DFT results

hafnon (HfSiO4), Co incorporated on the Hf sublattice (Co_Hf), charge -1, spin 2, about C2v symmetry, nucleus: Co with 6 O at 2.03 to 2.12 Å, part of the defect and with the most spin; HSE06 (remark: transition-metal guests' couplings missed their lab check; the orbital term is left out, and may be large); principal ⁵⁹Co hyperfine value (smallest in size) -76.1 MHz; principal ⁵⁹Co hyperfine value (middle in size) -213 MHz; principal ⁵⁹Co hyperfine value (largest in size) -224 MHz; core-polarization part of the isotropic ⁵⁹Co hyperfine coupling -215 MHz
ordered Hf0.5Zr0.5O2 in Pc, #7, Co incorporated on the Hf sublattice (Co_Hf), polar orthorhombic phase, Hf and Zr in alternate (001) planes, charge +1, spin 1, about C1 symmetry, nucleus: Co with 6 O at 1.85 to 1.95 Å, part of the defect and with the most spin; HSE06 (remark: transition-metal guests' couplings missed their lab check; a lower, rearranged state exists; the ground state is unsure; the orbital term is left out, and may be large); principal ⁵⁹Co hyperfine value (smallest in size) 8.27 MHz; principal ⁵⁹Co hyperfine value (middle in size) -23.3 MHz; principal ⁵⁹Co hyperfine value (largest in size) -217 MHz; core-polarization part of the isotropic ⁵⁹Co hyperfine coupling -149 MHz